DFT results

With DD-r2SCAN + one-dimensional multiphonon theory with HSE06 coupling, we obtain for a nitrogen-on-gallium antisite defect in GaN (net spin 0 μB at charge +2 and 1 μB at charge +1, in a metastable form at charge +1) (remark: a lower electronic state was found; depends on where the coupling is taken; such values missed their lab check badly, and real capture can be far faster) a hole-capture cross section of the +1 charge state at 300 K, direct multiphonon process of 9.9e-17 cm².

Calculations on a lithium-for-hafnium substitution in monoclinic HfO2 (#14) (net spin 0 μB at charge -1 and 1 μB at charge -2, in a metastable form at charge -2) with DD-r2SCAN + one-dimensional multiphonon theory with HSE06 coupling (remark: one charge is never the lowest (negative U); the carrier changes its orbital on the way; one vibration describes it poorly; the host also self-traps holes; other routes probably dominate; such values missed their lab check badly, and real capture can be far faster) yield a hole-capture cross section of the -2 charge state at 300 K, direct multiphonon process of 2.3e-19 cm².

With r2SCAN + one-dimensional multiphonon theory with HSE06 coupling, we obtain for a beryllium-for-carbon substitution in 4H-SiC (on the quasi-cubic site of C, net spin 1 μB at charge -1 and 0 μB at charge -2) (remark: the same atoms are lower as another defect; from an extrapolated curve; other routes probably dominate; such values missed their lab check badly, and real capture can be far faster) a hole-capture cross section of the -2 charge state at 300 K, direct multiphonon process of 3.3e-21 cm².

With r2SCAN + one-dimensional multiphonon theory with HSE06 coupling, we obtain for interstitial titanium in β-Si3N4 (#176) (net spin 2 μB at charge 0 and 1 μB at charge -1, in a metastable form at charge -1) (remark: one charge is never the lowest (negative U); such values missed their lab check badly, and real capture can be far faster) a direct multiphonon electron capture cross-section at 300 K, charge state 0 of 4.5e-17 cm².

Calculations on a missing oxygen atom adjacent to a nitrogen-for-oxygen substitution in InGaZnO4 (#10) (with its cations ordered, on the O site with 2 Ga + 2 Zn neighbours at a mean 1.99 Å and the O site with 2 Ga + 2 Zn neighbours at a mean 2.03 Å, net spin 1 μB at charge 0 and 0 μB at charge -1) with DD-r2SCAN + one-dimensional multiphonon theory with HSE06 coupling (remark: one charge is never the lowest (negative U); such values missed their lab check badly, and real capture can be far faster) yield a direct multiphonon electron capture cross-section at 300 K, charge state 0 of 5.8e-14 cm².

Calculations on zinc on a lattice site adjacent to carbon on a lattice site in Si (net spin 2 μB at charge 0 and 1 μB at charge -1) with HSE06 + one-dimensional multiphonon theory (remark: the spin is unsure; from an extrapolated curve; other routes probably dominate; such values missed their lab check badly, and real capture can be far faster) yield a direct multiphonon electron capture cross-section at 300 K, charge state 0 of 7.4e-22 cm², a direct multiphonon electron capture cross-section at 150 K, charge state 0 of 2.8e-24 cm², a direct multiphonon electron capture cross-section at 450 K, charge state 0 of 2.4e-20 cm², a nonradiative electron capture coefficient at 300 K, direct multiphonon emission, for a center initially in charge state 0 of 1.5e-14 cm³/s and an Eσ for electron capture near 300 K, initial charge state q = 0 of 0.23 eV.